DFT results

Crystal, Space group, System, Theory, Remark, Substitution energy E_sub [eV]
monoclinic HfSn3S2Se6, #6, "Te incorporated on the S sublattice (next to 3 Sn), substituted fraction x = 1/8", HSE06+D3(BJ), doubtful: it includes the strain energy of another functional's geometry, 0.80
orthorhombic YSc2N3, #63, "C incorporated on the N sublattice (next to 4 Sc and 1 Y), substituted fraction x = 1/18", DFT (r2SCAN), -, 4.40
cubic HfFeCo4, #216, "Al incorporated on the Co sublattice, substituted fraction x = 1/16", MACE-MPA-0 (machine-learned potential), -, -0.56
tetragonal V3Te2, #139, "S incorporated on the Te sublattice, substituted fraction x = 1/10", rev-vdW-DF2, doubtful: it includes the strain energy of another functional's geometry, -1.62
Sr4IrO6, R-3c, "Se substituting for O, 1 in 24", DFT-PBEsol, -, 3.35
trigonal niobium(II) sulfide (NbS), #164, "Mo incorporated on the Nb sublattice, substituted fraction x = 1/18", DFT (r2SCAN), -, 1.35
Mg3HgSe4, Pmn21, "Bi substituting for Hg, 1 in 4", MACE-MPA-0 (machine-learned potential), -, 0.64
Ge3S2Se, P21/m, "P substituting for S (site 2 of 2), 1 in 8", hybrid DFT (HSE06), doubtful: it includes the strain energy of another functional's geometry, 1.02
tetragonal Sc4AgCu, #123, "Au incorporated on the Cu sublattice, substituted fraction x = 1/4", GAM, doubtful: it includes the strain energy of another functional's geometry, -0.61
In2Ge2O7, Fd-3m, "Pt substituting for In, 1 in 8", DFT (r2SCAN), -, 4.48
C40 chromium disilicide, -, "Cd incorporated on the Si sublattice, substituted fraction x = 1/18", DFT-PBEsol, doubtful, 3.02
B3As2Sb, I-4m2, "Sn substituting for As, 1 in 10", DFT-PBEsol, -, 1.48
SrV2O6, C2/m, "Ag substituting for Sr, 1 in 6", DFT-PBEsol, -, 7.16
NiSi, Pmmn, "Fe substituting for Ni, 1 in 16", DFT-PBEsol, -, -0.09
trigonal In5AlP5Sb, #156, "Ge incorporated on the P sublattice (site 2 of 5), substituted fraction x = 1/15", MACE-MPA-0+D3(BJ) (machine-learned potential), -, 0.90
tetragonal MgPd2Ag, #123, "Au incorporated on the Pd sublattice, substituted fraction x = 1/16", SevenNet-0 (machine-learned potential), -, 0.10